First-principles data

* Cd2Sb2O7 in Fd-3m, (211) surface: r2SCAN+rVV10 ionisation energy I at the semilocal level 7.15 eV, semi-local DFT electron affinity (EA) 5.79 eV
* α-Pb3V2O8 in C2, (001) surface: r2SCAN+rVV10 ionisation energy I at the semilocal level 5.77 eV, semi-local DFT electron affinity (EA) 2.64 eV